DFT results

Crystal; Case; Theory; Remark; ¹⁷O quadrupolar coupling constant C_Q [MHz]
amorphous InGaZnO4 of low density (5.24 g/cm³); "O atom (bonded to 2 Ga and 1 Zn; 2.96 Å from the defect) at an O vacancy holding two H (charge +2; as one H on metal and a hydroxyl; the missing O was bonded to 2 Ga and 2 Zn; nearest metals Ga at 1.8 Å, Ga at 1.9 Å, Zn at 2.6 Å, Zn at 3.4 Å and Zn at 3.6 Å)"; LAK on r2SCAN geometries; "such values missed their lab check; a learned potential made the glass; includes a lasting rearrangement of the glass"; 4.83